compound & symmetry & case & method & remark & result & experiment \\
\hline
AgIn2AsSe2 (100) surface & I-4m2, no. 119 & 10.7 Å film & r²SCAN & - & calculated bandgap energy 0.0 eV & - \\
HgZn3O4 & Pmn21 & Bi substituting for Hg, 1 in 4 & r²SCAN & - & ΔE_sub -0.9 eV & - \\
Ta3MoC2 & P3m1 & N substituting for C (next to 3 Mo and 3 Ta), 1 in 8 & r²SCAN & - & unit cell dimension a 3.103 Å; unit-cell parameter c 9.680 Å; ⟨d⟩ from the doped site to its 6 NNs 2.158 Å; lattice volume change on a per-atom basis -0.320 % & - \\
Si6C & R3m, no. 160 & neutral Si vacancy (V_Si) (site 10 of 12), 42-atom cell & HISS & - & electronic DOS in a window of about ±0.4 eV centered on the Fermi energy 0.138 states/eV per atom & - \\
PtPdTe3S & - & Cu incorporated on the Pt sublattice (Cu_Pt) in a sheet, 1 in 4 & HSE12s & doubtful & vacuum work function 4.9 eV & - \\
ordered GaSe0.75S0.25 & Pmc21, no. 26 & freestanding sheet, 2 layers & r2SCAN+D3(BJ) & doubtful & ionisation energy 5.9 eV & - \\
Ta-Ru-Co compound Ta2Ru3Co3 & P-4m2, no. 115 & Pt incorporated on the Co sublattice (Pt_Co) (next to 4 Co, 4 Ru and 4 Ta), 1 in 12 & BLYP & doubtful: it includes the strain energy of another functional's geometry & ΔE_sub -0.8 eV & - \\
Mo3Zn2N (molybdenum zinc nitride) & P4132, no. 213 & P incorporated on the N sublattice (P_N), 1 in 4 & DFT-LDA & doubtful: it includes the strain energy of another functional's geometry & ΔE_sub 2.3 eV & - \\
Ga6PAs5 & Cm, no. 8 & - & PBEsol+D3(BJ) & doubtful: it includes the strain energy of another functional's geometry & heat of formation -0.3 eV/atom & - \\
ordered W1.5Mo1.5Al (10-10) surface & R32, no. 155 & 8.1 Å film & HISS & - & vacuum work function 4.4 eV & - \\
PbSnSSe (010) surface & P21/m, no. 11 & 8.4 Å film & r²SCAN & - & ionisation energy 4.9 eV & - \\
LaCrCl3F3 & Fmm2 & - & optPBE-vdW & - & highest spin moment of any atom 2.801 μB & - \\
CdZn5S5Se & Cm & neutral Se-on-S antisite (site 1 of 5), 36-atom cell, from the pure elements & optB88-vdW & doubtful: it includes the strain energy of another functional's geometry & formation energy 0.6 eV & - \\
ordered Cd0.25Hg0.75S0.5Te0.5 (11-20) surface & R3m, no. 160 & 4.4 Å film & HISS & doubtful: it includes the strain energy of another functional's geometry & E_surf 0.1 J/m2 & - \\
Pd6Ag2B (palladium silver boride) & Fm-3m, no. 225 & neutral Ag vacancy (V_Ag), 36-atom cell, from the pure elements & LAK & doubtful: it includes the strain energy of another functional's geometry & formation energy 0.9 eV & - \\
Ca-Mg-Ag compound CaMg4Ag2 & P42/mnm, no. 136 & (001) surface, 9.1 Å film & HSE & doubtful: it includes the strain energy of another functional's geometry & E_surf 0.8 J/m2 & - \\
LaZnGe & I-4m2 & - & MACE-MPA-0 (machine-learned potential) & - & arithmetic mean of the Voigt and Reuss shear moduli 44.70 GPa; polycrystalline Young's modulus (Hill) 109.4 GPa; C11 115.5 GPa; C12 45.13 GPa; C13 34.87 GPa; C33 134.6 GPa & - \\
Nb-Sn compound Nb2Sn & I4/mmm, no. 139 & - & r²SCAN & - & V/N 19 Å3/atom & - \\
Ra2SrPo3 & P-3m1 & (10-10) surface, 8.7 Å film & HSE & - & calculated Eg^dir 1.685 eV & - \\
NbW3S6Te2 & Cm, no. 8 & neutral S vacancy (V_S) (site 3 of 6), 24-atom cell, from the pure elements & MACE-MPA-0 (machine-learned potential) & doubtful: it includes the strain energy of another functional's geometry & formation energy 2.9 eV & - \\
WMoCrC3 (tungsten molybdenum chromium carbide) & P3m1, no. 156 & (11-20) surface, 8.5 Å film & r²SCAN & - & electronic DOS in a window of about ±0.2 eV centered on the Fermi energy 0.482 states/eV per atom & - \\
Co-Ni compound Co4Ni & Immm, no. 71 & (010) surface, 5.2 Å film & PBEsol+DMFT & - & maximum long-time d-shell magnetic moment in the paramagnetic phase 1.386 μB; maximum equal-time d-shell moment 1.793 μB; m*/m_band 3.571 & - \\
ordered Hf0.6Zr0.4S0.4Se1.6 & Cm, no. 8 & freestanding sheet, 2 layers & HSEsol+SOC & - & ionisation energy 6.1 eV & - \\
SrTiO3 (strontium titanate) & Imma, no. 74 & - & HSE & - & calculated largest gap near EF 3.367 eV; calculated highest occupied to lowest unoccupied eigenvalue gap 3.367 eV & SrTiO3 (perovskite, Pm-3m): band gap 3.25 eV (indirect) \\